Crystal & Symmetry & Case & Method & Largest spin moment on one atom [μB] & Energy relative to the ferromagnetic start [meV per Co atom] \\
\hline
H4CoO2BrCl & Cm & spins alternating (110) planes & PBE & 2.544 & -16.74 \\